First-principles data

[PBEsol] rhombohedral La₂PSr(11-20) (R3m, rhombohedral), 8.1 Å slab: workfunction = 2.65 eV
[TM] monoclinic Ag₄PdSn(100) (C2/m, monoclinic), 8.6 Å slab: density of states within about 0.2 eV of the Fermi energy = 0.252 states/eV per atom
[PET-OMat-S (machine-learned potential)] Ta2Nb2V3C7 (R-3m): G_VRH = 178.9 GPa, modulus of elasticity (Hill average) = 444.3 GPa, elastic stiffness c11 = 518.0 GPa, elastic stiffness c12 = 166.9 GPa, elastic stiffness c13 = 181.9 GPa, elastic stiffness c33 = 485.8 GPa
[CAM-B3LYP] rhombohedral Ag₃FrRb₂Sb₂ (R-3m, rhombohedral), neutral Rb antisite on the Ag site, 32-atom simulation cell (remark: doubtful: the cell, or its vacuum, may be too small for this result): calculated widest DOS gap near the Fermi level EF = 3.136 eV, calculated HOMO-LUMO gap = 3.136 eV
[optB88-vdW] cubic Pd₁₃Te₃ (Fd-3m, cubic), substitutional Br on the Te site (site 2 of 2), substitution level 1/6: density of states within about 0.4 eV of the Fermi energy = 0.643 states/eV per atom
[r2SCAN] cubic Al₂OY₆ (Fm-3m, cubic), substitutional Ge on the Al site, 25% Ge-doped: cell length a = 9.531 Å, mean dopant-site bond length (CN = 12) = 3.360 Å, ΔV/V (per-atom volumes) = -1.077 %
[SOGGA] monoclinic Pd₅Zn₆(110) (C2/m, monoclinic), 10.5 Å slab: workfunction = 4.17 eV
[HSE06] orthorhombic AlGaLaZn₂(010) (Imm2, orthorhombic), 10.5 Å slab (remark: doubtful: it includes the strain energy of another functional's geometry): surface formation energy = 1.27 J/m2